formula	symmetry	system	theory	remark	result	observed
alpha-gallium mononitride	-	H at an interstitial site neighboring Ga-site Al (H_{i}–Al_{Ga}), total magnetization (μB): 1 for q = 0, 0 for q = -1	HSE	one charge is never the lowest (negative U); the pair isn't bound at some charges; such barriers missed their lab check, and real ones can be far lower	classical electron-capture energy barrier from the crossing of the configuration-coordinate curves, initial charge 0 0.01 eV; electron capture barrier from Marcus theory (initial charge state 0) 0.02 eV; Marcus activation energy for hole capture by the defect in charge state -1 0.18 eV	-
a-GaZnO (Ga:Zn = 1:1)	-	O atom (bonded to 3 Ga; 3.82 Å from the defect) at interstitial H (charge +1; as a hydroxyl; nearest metals Zn at 2.2 Å, Ga at 2.3 Å, Zn at 2.4 Å, Zn at 2.6 Å and Ga at 2.6 Å)	LAK on r2SCAN geometries	such values missed their lab check; a learned potential made the glass	C_Q(¹⁷O) 5.56 MHz	-
reaction Ir(CH2CHCHCH2)(Cp)* → Ir(CH2CHCCH2)(Cp)* + H* on Ir(211) precovered with 7.7 NH per nm²	-	in-plane cell area 1.82 nm²	harmonic transition-state theory on r2SCAN+rVV10//rev-vdW-DF2	the same calculation in rev-vdW-DF2 missed its lab check on clean surfaces' barriers; the barrier may be too high, as the path starts above the reactants' lowest state; may be too fast, as any rise to the separated fragments isn't counted	log10 of the forward rate constant in s⁻¹ at 200 °C 3.2; log10 of the forward rate constant in s⁻¹ at 300 °C 4.9; log10 of the forward rate constant in s⁻¹ at 400 °C 6.1	-
W(110)-(2×1)-O with O in threefold hollows at half-monolayer coverage	-	band of the Hf-Cl stretch of Cl bonded to Hf and W (mixed with the W-O stretch of O bonded to Hf and two W; one mode per cell) at the reacting site after the step HfCl4 → HfCl3* + Cl*, in-plane cell area of 1.1 nm²	rev-vdW-DF2	such values missed their lab check in r2SCAN+rVV10; the product may have lower forms	ω_harm 300 cm⁻¹	-
the reaction SiH4* + F* → SiH3* + HF* on Si-terminated tetragonal WSi2(112) precovered with 16.9 F per nm²	-	1.24 nm² cell	harmonic transition-state theory on RPBE//rev-vdW-DF2	the surface itself rearranges; the layer rearranges into a lower form than its reference; the layer has a lower arrangement that the search missed; the layer rearranges into a higher form than its reference, and a lower one may exist; may include a further rebuilding of the surface	log10 of the forward rate constant in s⁻¹ at 200 °C, per site at unit coverages -21.4; log10 of the forward rate constant in s⁻¹ at 300 °C, per site at unit coverages -15.7; log10 of the forward rate constant in s⁻¹ at 400 °C, per site at unit coverages -11.8	-
NiSi	Pnma	added Si atom, having taken the site of one Ni, which it pushed off	LAK + defect scattering theory	not checked against measurements; less reliable, as a host atom has left its site	Tr(Δρ0)/(3c) (c → 0) 29.5 μΩ cm per at.%	-
amorphous In-Ga-Zn oxide (In:Ga:Zn = 5:1:3)	-	In atom (bonded to 5 O; 2.92 Å from the defect) at two interstitial H from a split H2 (charge 0; as one H on metal and a hydroxyl; the metals nearest to either H are Zn at 1.7 Å, Zn at 2.0 Å, In at 2.5 Å, In at 2.6 Å and In at 2.6 Å)	HSE06 on r2SCAN geometries	such values missed their lab check, which had only other elements; a learned potential made the glass	QCC C_Q for In-115 -243 MHz	-
alpha-quartz silicon(IV) oxide	-	Li at an interstitial site neighboring Si-site Sn (Li_{i}–Sn_{Si}), charge 0, spin 1/2, about C1 symmetry, nucleus: O with 1 Si at 1.60 Å, 1 Li at 1.83 Å and 1 Sn at 2.11 Å, 2.11 Å from the atom with the most spin	HSE	the sign means little, as η is near 1	¹⁷O quadrupole coupling constant 3.20 MHz; η_EFG 0.97	-
Ru2Al3	I4/mmm, #139	Y diffusion via vacancies, replacing ruthenium, with a ruthenium-site vacancy as its partner	r²SCAN	this method missed its lab check; an upper bound	activation energy of diffusion at a fixed vacancy concentration 2.46 eV	-
CoAl	Pm-3m	under a constant hydrostatic tension of 2 GPa	r²SCAN	-	cell parameter a 2.829 Å	CoAl (CsCl type, Pm-3m) at ambient pressure: a = 2.86 Å
initially adsorbate-free monoclinic WO3(001) after uptake of 3.7 HBr per nm²	-	surface area of 1.08 nm² per cell	r2SCAN+rVV10	-	average Bader charge on added H atoms coordinated to 1 O 0.62 e; mean H-O bond length for added H bonded to 1 O 1.005 Å	-
amorphous In-Ga-Zn-O (In:Ga:Zn = 10:1:1)	-	O atom (neighbours Ga at 1.88 Å (which has 5 O), Zn at 1.93 Å (4 O), In at 2.13 Å (5 O); 1.88 Å from the defect) at an O vacancy (charge +2; the missing O was bonded to 2 In and 1 Zn; nearest metals Zn at 2.2 Å, In at 2.3 Å, In at 2.9 Å, Ga at 3.0 Å and In at 3.6 Å)	r2SCAN with half a core hole	such values missed their lab check; a learned potential made the glass	O K-edge XANES onset shift (same atom, with defect minus without) 0.10 eV; O K-edge absorption centroid shift relative to the same atom without the defect 0.30 eV	-
argutite (germanium(IV) oxide)	-	Ge-site Rh (Rh_{Ge}), charge +1, spin 1, about D2h symmetry, nucleus: Ge with 6 O at 1.87 to 1.95 Å, 3.47 Å from the atom with the most spin, mean of 4 alike	PBEsol on HSE06 geometries	-	⁷³Ge NQCC (eQV_zz/h) 17.4 MHz; ∫(ρ↑ − ρ↓) dV over the atom's Voronoi cell -0.001 electrons	-
reaction Ni(CH2CHCH2)(Cp)* → Ni(cyclo[CCHCHCHCH])(CH2CHCH2)* + H* on Si-terminated NiSi2(111) precovered with 5.2 CH2CHCH2 per nm²	-	in-plane cell area 1.15 nm²	harmonic transition-state theory on RPBE//rev-vdW-DF2	the surface itself rearranges; the layer rearranges into a lower form than its reference; the layer has a lower arrangement that the search missed; the saddle has no imaginary mode on a rigid slab; counts from the reactant's rearranged layer; the search may have missed a lower arrangement of the layer; a lower path may have been missed; may be too fast, as any rise to the separated fragments isn't counted; the reactant is unbound in this method, so this means little	log10 of the forward rate constant in s⁻¹ at 200 °C -17.7; log10 of the forward rate constant in s⁻¹ at 300 °C -12.6; log10 of the forward rate constant in s⁻¹ at 400 °C -8.9	-
corundum (aluminum(III) oxide)	-	Cu at an interstitial site neighboring O-site N (Cu_{i}–N_{O}), charge +3, spin 3/2, about C1 symmetry, nucleus: Cu with 5 O at 1.91 to 1.98 Å, 1 N at 1.93 Å and 1 Al at 2.28 Å, part of the defect, 1.93 Å from the atom with the most spin	DD-PBE0 on HSE06 geometries	transition-metal guests' couplings missed their lab check; the orbital term is left out, and may be large	dipolar ⁶³Cu hyperfine coupling A_dip (A∥ = A_iso + 2A_dip) -21.0 MHz	-
the gas-phase protolysis ScH2Br + H2 → ScH3 + HBr	-	-	ωB97X-D3(BJ)	-	interatomic distance R(Sc-H) of the newly created bond in the first product 1.82 Å; Mayer bond order of the new Sc-H bond in the first product 0.96; Hirshfeld stockholder charge on the first product's scandium atom 0.73 e; H-Br bond length in the second product (bond formed by the reaction) 1.42 Å; Mayer bond order of the new H-Br bond in the second product 0.99	-
c-CCHCHCHCH/Pt(111)	-	-	rev-vdW-DF2	-	sum of net atomic Bader charges over the adsorbate 0.02 e; Δφ on adsorption at 1.29 nm² per adsorbate -0.88 eV; ω_max of the adsorbate (harmonic) 3108 cm⁻¹	-
bare Cu(111)	-	one impact of a neutral 5 eV Cl atom, incident along the normal, on a line that passes 0.71 Å from Cu at the top and 1.90 Å from Cu at the top, slab at 0 K, depths below the host's highest atom, negative above it	r2SCAN molecular dynamics	the total energy wasn't well conserved; one trajectory, not a mean	change in potential energy ΔU at t = 1.3 fs -1.74 eV; change in potential energy ΔU at t = 11.4 fs -2.71 eV; change in potential energy ΔU at t = 21 fs -3.16 eV; change in potential energy ΔU at t = 31.9 fs 1.47 eV; change in potential energy ΔU at t = 34.1 fs 1.04 eV; change in potential energy ΔU at t = 53.8 fs -0.73 eV	-
niobium subnitride	P-31m, #162	Ge diffusion via vacancies, at a Nb lattice site with a paired Nb vacancy, rich limits bounded by the pure elements or by spontaneously forming vacancies, no competing compounds included	RPBE on r2SCAN geometries	the same calculation in r2SCAN missed its lab check; diffusion in real samples may be far faster	Nb-rich activation energy for diffusion via equilibrium vacancies 5.03 eV; N-rich activation energy for diffusion via equilibrium vacancies 3.81 eV	-
o-hafnium(IV) oxide	Pca21, #29	Hf-site Y neighboring O-site C (Y_{Hf}–C_{O}), charge 0, spin 1/2, on the O site with 4 Hf at a mean 2.18 Å, about C1 symmetry, nucleus: O with 2 Hf at 1.99 to 2.11 Å and 1 Y at 2.26 Å, 2.62 Å from the atom with the most spin	HSE	the electron may be partly the host's own	local p-channel spin population (PAW-sphere projection) 0.025 electrons	-
amorphous SiO2 on amorphous InGaZnO4 (model 2)	-	added Cl atom (bonded to 2 Ga at 2.26 to 2.48 Å with an angle of 120°; 6.4 Å into the amorphous InGaZnO4 from the interface) at an O vacancy with added Cl (charge +1; 6.4 Å into the amorphous InGaZnO4 from the interface) in a stack	HSE	one small model of the interface; includes a wider rearrangement of the stack	Cl IAO charge (ground state) -0.11 e	-
Sc-doped polar orthorhombic HfO2 (Pca2₁) with Sc on 6.25% of cation sites and charge-compensating vacancies on 1.56% of O sites	-	biaxially strained (+2%) (001) film, single Hf30Sc2O63 SQS, coherent polarization reversal, O-crossing path through Pbcm (cation planes traversed)	HSE06 on r2SCAN+rVV10 geometries	not checked against measurements	ferroelectric switching barrier 201.7 meV per formula unit	-
rhenium	P63/mmc, #194	fully relaxed (10-10)[-12-10] shear deformation	r²SCAN	this method missed its lab check; in r2SCAN the structure is unstable, or nearly so, even before it's strained; earlier instabilities weren't tested	τ_ideal (true shear stress, first peak) 14.0 GPa; τ_ideal/G 0.082	-
clean InP(110)	-	C atom (bonded to 3 F and C; one of 2 alike) of intact adsorbed hexafluoroacetylacetone (enol), surface coverage 0.68 nm⁻²	r2SCAN on r2SCAN+rVV10 geometries	less sure, as electrons probably drifted into a level that the hole pulls down	Bader charge of C with the core hole (hole charge included) 0.84 e; Bader electron gain ΔN of the adsorbate in response to core ionization (overestimates the transferred charge) 0.24	-
NbSi2	P6222	Sb on Nb's site, rich limits set by the pure elements or spontaneous vacancies, ignoring other compounds	RPBE on r2SCAN geometries	not checked against measurements	defect formation energy of dissolved Sb, Nb-rich chemical potentials, bulk Sb reference 5.59 eV; defect formation energy of dissolved Sb, Si-rich chemical potentials, bulk Sb reference 4.02 eV	-
gold	Fm-3m, #225	Cl bound to a monovacancy	r²SCAN	not checked against measurements; the small cell strains the interstitial, raising its energy	log10 of the vacancy concentration per host atom required to trap 50% of the Cl at 100 °C -33.5; log10 of the vacancy concentration per host atom required to trap 50% of the Cl at 400 °C -18.8; log10 of the vacancy concentration per host atom required to trap 50% of the Cl at 800 °C -11.9	-
amorphous In-Ga-Zn-O (In:Ga:Zn = 2:3:1)	-	Zn atom (bonded to 5 O; 3.50 Å from the defect) at interstitial H (charge -1; as H on metal; nearest metals Ga at 1.6 Å, Ga at 2.3 Å, Ga at 2.5 Å, Ga at 2.7 Å and Ga at 3.0 Å)	HSE06 on r2SCAN geometries	such values missed their lab check; a learned potential made the glass; usually not the lowest form at this charge	⁶⁷Zn quadrupolar coupling constant C_Q -24.8 MHz	-
OH-terminated anatase TiO2(001) with 4.7 terminal OH groups per nm²	-	reaction O-H* + O-Ti(OtBu)3* → (O)2Ti(OtBu)2* + tBuOH (later ligand exchange; following O-H* + Ti(OtBu)4 → O-Ti(OtBu)3* + tBuOH; the grafted Ti is bonded to one O and one OH of the surface), A = 1.28 nm² per surface cell	transition-state theory on HSE06-D3(BJ)//r2SCAN+rVV10	r2SCAN+rVV10 missed its lab check on barriers; the products lie above the transition state	lg(k/s⁻¹) at 100 °C 11.2; lg(k/s⁻¹) at 200 °C 11.5; lg(k/s⁻¹) at 300 °C 11.8; lg(k/s⁻¹) at 400 °C 11.9	-
a Si dangling bond (backed by two Si and one Ge) near the interface of SiO2 on Si0.5Ge0.5(001) strained to Si	-	0.8 Å into the Si0.5Ge0.5 from interface 2, total charge 0, reaction: Si-H + H2O → Si-OH + H2	r2SCAN+rVV10	one path at one site in one model; not checked against measurements	EIS − [E(neutral passivated site) + E(H2O, gas)] 0.03 eV; ΔETS relative to a lone neutral passivated DB and H2O gas 1.23 eV; final-state energy EFS measured from the neutral passivated site and gas-phase H2O at infinite separation -0.15 eV	-
beta-gallium sesquioxide	-	Ga-site Sn neighboring Ga-site Ca (Sn_{Ga}–Ca_{Ga}), charge +1, spin 1/2, on the Ga site with 6 O at a mean 2.00 Å and the Ga site with 6 O at a mean 2.00 Å, about C1 symmetry, nucleus: Ga with 4 O at 1.81 to 1.90 Å, 1.9 Å from the atom with the most spin	DD-PBE0 on HSE06 geometries	-	⁶⁹Ga nuclear quadrupole coupling eQV_zz/h 36.9 MHz; ∫(ρ↑ − ρ↓) dV over the atom's Voronoi cell -0.005 electrons	-
amorphous In-Zn oxide (In:Zn = 1:5)	-	Zn atom (bonded to 4 O; 3.62 Å from the defect) at an O vacancy with one H 4.0 Å away (charge -1; as H on metal; the missing O was bonded to 4 Zn; the metals nearest to the vacant site are In at 1.9 Å, Zn at 2.0 Å, Zn at 2.0 Å, Zn at 2.0 Å and In at 3.2 Å)	LAK on r2SCAN geometries	such values missed their lab check; a learned potential made the glass; it may ionize in a larger cell; metals trap two of the electrons, and in HSE06 such forms are almost never as stable as charge +1	⁶⁷Zn quadrupolar coupling constant C_Q -11.3 MHz	-
2H-aluminium nitride	-	Al-site Zr neighboring Al-site B (Zr_{Al}–B_{Al}), most favourable atomic arrangement for each defect charge	HSE	not checked against measurements	ΔE^f (q = 0, hydrostatic, ΔV/V0 = -1.5%) -24 meV; ΔE^f (q = 0, hydrostatic, ΔV/V0 = +1.5%) 23 meV; change in defect formation energy at -2% biaxial strain in the (001) plane for charge state 0 114 meV; change in defect formation energy at +2% biaxial strain in the (001) plane for charge state 0 -130 meV; E_form(ε = -1%) − E_form(ε = 0), uniaxial σ ∥ [100], q = 0, lowest-energy orientation 1 meV; E_form(ε = +1%) − E_form(ε = 0), uniaxial σ ∥ [100], q = 0, lowest-energy orientation -56 meV	-